DFT results

At the r2SCAN+rVV10 level, MgBeTe2 (Pna21) shows a largest principal effective mass of holes of 1.37 mₑ, a splitting between the top two valence bands at the VBM of 0.06 eV, a minimum splitting between the top two valence bands near the VBM of 0.00 eV and a splitting between the spin-up and spin-down valence band maxima of 0.00 eV.